Q: What does DFT (r2SCAN) give for Sr3SiS (space group P3m1)?
A: The mass density is 3.060 g/cc, the avg. NN distance r_NN is 3.044 Å, the lattice parameter a is 4.898 Å, the c-axis length is 8.435 Å and the mean distance between the strontium site and the 10 closest atoms is 3.556 Å.

Q: What does DFT (PBEsol) give for Sr2Cl2BrI (space group R3m) (+3.6% (0001) biaxial strain, out-of-plane dimension fixed)?
A: The conduction-band effective mass is 0.36 m0.

Q: What does PET-MAD-S 1.6 (machine-learned potential) give for HfZrSi2O8 (space group I-4m2) (+1.2% uniaxial strain along [100])?
A: The atomic volume is 11.0 Å³ per atom.

Task: estimate the DFT (PBE) result for SnCSi (space group Pm).
Answer: mass density 4.869 g/cc, avg. NN distance r_NN 2.003 Å, lattice parameter a 6.104 Å, unit-cell parameter b 3.303 Å, c-axis length 10.76 Å and angle β between the conventional lattice vectors a and c 93.05 °

Q: What does SevenNet-0 (machine-learned potential) give for bct Sn (space group I4/mmm) (remark: doubtful: it relaxed to a cell whose proportions differ from the given one's by over 8%)?
A: The K_0 is 48 GPa.
In experiments on it, the bulk modulus is 56.65 GPa (body-centered tetragonal, high-pressure phase, extrapolated to zero pressure, diamond anvil XRD).

Q: What does DFT (r2SCAN) give for LiMn3Co2O8 (space group Cm)?
A: The highest spin magnetic moment among all atomic sites is 3.720 μ_B.

Task: estimate the DFT (PBEsol) result for Ge3Si3N8 (space group P3) (+1% biaxial strain in the (11-20) plane).
Answer: m_h* (harmonic average over directions) 1.438 m0 and direction-averaged in-plane stress σ_ip (positive for tension) 3.818 GPa

Q: What does DFT (PBEsol) give for InAlAsSb (space group R3m) ([0001], [11-20] shear strain component = +6.75%)?
A: The avg. NN distance r_NN is 2.602 Å, the distance from aluminum to the closest atom in its first coordination shell is 2.556 Å and the maximum first-shell bond length around aluminum is 2.660 Å.

Task: estimate the DFT (PBE) result for Al2PAs (space group R3m) (-0.75% uniaxial strain along [11-20]).
Answer: atomic volume 22.1 Å³ per atom

Task: estimate the PET-MAD-S 1.6 (machine-learned potential) result for a 2D sheet of cadmium iodide (remark: without LO-TO splitting).
Answer: highest phonon wavenumber at q = 0 (without LO–TO splitting) 144 cm^-1

Q: What does DFT (PBEsol) give for Ba3HfTi2O9 (space group P4/mmm)?
A: The conduction-band effective mass is 0.61 m0.

Task: estimate the PET-OMat-S (machine-learned potential) result for Al5GaN6 (space group P31m) (-3% uniaxial deformation along [0001]).
Answer: atomic volume 10.6 Å³ per atom

Task: estimate the DFT-LDA result for CdZn3O4 (space group P3m1) (+4.5% uniaxial strain along [0001]) (remark: without LO-TO splitting).
Answer: highest phonon wavenumber at q = 0 (without LO–TO splitting) 591 cm^-1

Task: estimate the PET-MAD-S 1.6 (machine-learned potential) result for YScN2 (space group P4/mmm) (+1.6% uniaxial strain along [110], other dimensions held).
Answer: lowest optical-branch frequency at the BZ center (negative for an imaginary mode) -68.11 cm^-1

Task: estimate the PBE+D3(BJ) result for As4SeS (space group P-3m1) (remark: doubtful: it relaxed to a cell whose proportions differ from the given one's by over 8%).
Answer: density of states N(E) averaged over approximately E_F ± 0.4 eV 0.379 states/eV per atom

Q: What does DFT (PBEsol) give for CuAl (space group P-6m2)?
A: The in-plane ρλ product is 12.68 10⁻¹⁶ Ω m² and the ρ_0 × λ (∥ c) is 12.44 10⁻¹⁶ Ω m².